DFT results

[HSE06] ferroelectric orthorhombic hafnium oxide, Va_O–Sc_Hf complex, charge +2, spin 1/2, on the O site with 3 Hf at a mean 2.10 Å, about C1 symmetry, nucleus: Sc with 6 O at 2.05 to 2.26 Å, part of the defect, 2.26 Å from the atom with the most spin (remark: not checked against measurements; the electron may be partly the host's own; the sign means little, as η is near 1): quadrupole coupling eQVzz/h of ⁴⁵Sc = -32.6 MHz, field-gradient asymmetry η = 0.97
[DD-PBE0 on HSE06 geometries] wurtzite GaN (space group P63mc), Sc on Ga's site next to interstitial N, charge +2, spin 1/2, about Cs symmetry, nucleus: Sc with 6 N at 2.02 to 2.40 Å, part of the defect, 2.36 Å from the atom with the most spin (remark: not checked against measurements): quadrupole coupling eQVzz/h of ⁴⁵Sc = -46.8 MHz
[PBEsol on HSE06 geometries] 4H-silicon carbide (space group P63mc), Sc_Si–Al_Si complex, 4H polytype, charge -1, spin 1/2, on the hexagonal site of Si and the quasi-cubic site of Si, about Cs symmetry, nucleus: Sc with 4 C at 2.09 to 2.17 Å, part of the defect, 2.14 Å from the atom with the most spin (remark: not checked against measurements; the sign means little, as η is near 1): quadrupole coupling eQVzz/h of ⁴⁵Sc = 11.9 MHz
[PBEsol on HSE06 geometries] monoclinic ZrO2 (space group P21/c), Sc on Zr's site, charge 0, spin 1/2, about C1 symmetry, nucleus: Sc with 7 O at 2.06 to 2.35 Å, part of the defect, 2.2 Å from the atom with the most spin (remark: not checked against measurements; a lower, rearranged state exists): quadrupole coupling eQVzz/h of ⁴⁵Sc = -10.9 MHz